r²SCAN on r²SCAN+rVV10 geometries gives a C atom (in a molecule with no bond to the surface; bonded to 3 C) of intact adsorbed benzaldehyde on (101)-oriented α-cristobalite SiO2 with surface concentrations of 2.4 × 10¹⁴ OSi(CH3)3/cm² and 2.4 × 10¹⁴ OH/cm² (coverage 0.61 per nm²) (remark: one of several forms of this termination; at best metastable, as a reacted form is lower) an initial-state Bader charge of C (no core hole) of -0.13 e, an atoms-in-molecules (AIM) charge on C with the core vacancy present and its charge counted of -1.25 e and an adsorbate Bader electron gain in the core-hole state (overstates charge transfer) of 0.08.